DFT results

crystal, symmetry, theory, maximum plasma frequency [eV], plasma frequency ratio (largest/intermediate)
orthorhombic SrPdBi, "Pnma, #62", r2SCAN+rVV10, 3.99, 1.4
hexagonal YRh3Si2, "P6/mmm, #191", r2SCAN+rVV10, 7.37, 2.6
tetragonal Cs3Tl5, "P4/mmm, #123", r2SCAN+rVV10, 3.04, 2.5
Rb3Tl5, C2/c, r2SCAN+rVV10, 2.76, 2.5
Lu7Pd2Te2, Imm2, r2SCAN+rVV10, 3.45, 3.0
LiBaGe2, Pnma, r2SCAN+rVV10, 3.62, 1.1
parkerite-type Pd3Bi2Se2, -, r2SCAN+rVV10, 3.95, 1.1
NdB4, P4/mbm, r2SCAN+rVV10, 3.55, 1.3